Computed values

Task: estimate the PBEsol ΔSCF on r2SCAN+rVV10 geometries result for a surface Cu atom (bonded to O; 3.0 Å below the adsorbate-free surface's top heavy atom; one of 3 alike) beside reacted GaEt3 (split into C4H10Ga (on O) and C2H5CuO (with CuO from the slab, with no bond to the surface)) on bare Cu2O(111) (coverage 0.81 per nm²) (remark: its lab check passed, but had no case like this; another termination may be more stable; the surface is metastable, as it has a lower form; includes a rearrangement of the slab; its calibration, in a metal, may not carry over; other products may be lower; less sure for a transition metal in a compound).
Answer: Cu 2p3/2 binding energy (referenced to the vacuum level of the adsorbate-free surface, calibrated to one measured line) 937.33 eV

Q: What does r2SCAN ΔSCF on r2SCAN+rVV10 geometries give for a surface Cu atom (bonded to H and 9 Cu; level with the adsorbate-free surface's top heavy atom; one of 3 alike) beside the adsorbed product of the step NH3 → NH2* + H* (NH3 dissociates at a bond to H) on clean Cu(111) surface (adsorption density 1.14 nm⁻²) (remark: the product may have lower forms)?
A: The Cu 2p3/2 binding energy (referenced to the Fermi level, calibrated to one measured line) is 932.69 eV, the EB(Cu 2p3/2) − EB(substrate Cu 2p3/2) is -0.11 eV, the Cu 2p3/2 CLS in the initial-state approximation, relative to the substrate peak is -0.15 eV and the Cu 2p3/2 XPS shift due to final-state effects, measured from the substrate's own peak is 0.04 eV.